Calculated properties

We ran r2SCAN+rVV10 on BaNbAs [P4/nmm, no. 129] and found that its modulus of the niobium nuclear quadrupole coupling e²Qq/h is 30.6 MHz, its highest Nb NQR frequency is 5.09 MHz, its electric field gradient V_zz at As is -1.68 ×10²¹ V/m², its EFG asymmetry parameter η at the As site is 0.00, its modulus of the arsenic nuclear quadrupole coupling e²Qq/h is 12.6 MHz and its highest As NQR frequency is 6.31 MHz.
When La2Pd15Au2 [R-3m] is calculated with r2SCAN, the n(Au 5d) per atom summed over filled states is 9.7 and the gold 5d band centre (filled states only, Fermi level at zero) is -4.08 eV.